DFT results

Compound & Symmetry & Theory & Result \\
\hline
Ti4TaN4 & I4/m & DFT (r2SCAN) & interband ε$_{2}$ at 0.5 eV 61; interband ε$_{2}$ at 0.75 eV 57; interband ε$_{2}$ at 1 eV 41; interband ε$_{2}$ at 1.25 eV 36; interband ε$_{2}$ at 1.5 eV 31; interband ε$_{2}$ at 2 eV 27 \\
C9H6Cu3O9 & P21/m & r²SCAN+rVV10 & E$_{form}$ -0.7 eV/atom \\
C$_{7}$H$_{12}$O$_{4}$ & C2 & r²SCAN+rVV10 & m$_{h}$* along b 3.8 m0; hole mass 7° off the ab-plane normal 6.1 m0; hole band mass in a direction inclined at 7° to [100] 25 m0 \\
Cu$_{2}$AgAu & Fm-3m & DFT (r2SCAN) & R(450 nm) 58 %; R(550 nm) 71 %; R(633 nm) 81 %; R(650 nm) 84 % \\
Ba$_{2}$Pt$_{9}$Al$_{16}$ & Immm & DFT (r2SCAN) & N(E$_{F}$) including spin-orbit coupling 0.35 per eV per atom \\
NaTcF5 & C2/c & DFT (r2SCAN) & electron DOS effective mass 7.4 m0; effective density of states for electrons at T = 300 K 5.1e+20 cm⁻³; splitting between the lowest CB and the next like-spin CB 0.39 eV; m$_{h}$* 22 m0; density-of-states mass m$_{d}$* for holes 17 m0; effective DOS N$_{v}$ (T = 300 K) 1.8e+21 cm⁻³ \\
Mn5Co8Ga3 & R-3m & DFT (r2SCAN) & atomic volume 12 Å³/atom \\
HgCd4O5 & I4/m & DFT (r2SCAN) & mean Bader atomic volume of mercury 17.3 Å^3; mean Bader atomic volume of cadmium 13.9 Å^3; mean Bader atomic volume of oxygen 12.0 Å^3 \\
Nb$_{13}$V$_{3}$ & Amm2 & DFT (r2SCAN) & total magnetic moment per atom 0.0 μB per atom \\
Sc2Ru4GaAl & P4/mmm & DFT (r2SCAN) & incompressibility 181 GPa \\
Y3Cu4Sn4 & Immm & DFT (r2SCAN) & R(450 nm) 49 %; R(550 nm) 49 %; R(633 nm) 47 %; R(650 nm) 48 % \\
SrZrTaIr$_{2}$ & I-4m2 & DFT (r2SCAN) & E$_{form}$ -0.6 eV/atom \\